Computed values

AgMnPO5 (P-1, no. 2) by GGA-PBEsol -> formation energy -1.64 eV/atom
WO3 (P6/mmm, no. 191) by SCAN+rVV10 -> formation energy -1.95 eV/atom [observed: WO3 (P21/c): formation enthalpy -201.45 kcal/mol (298 K, yellow form)]
Y2Zr2Rh3 (R-3m, no. 166) by BEEF-vdW -> formation energy -0.70 eV/atom
Ti2Re2S7Te (Pm, no. 6) by r²SCAN+rVV10 (remark: doubtful: it includes the strain energy of another functional's geometry) -> formation energy -0.98 eV/atom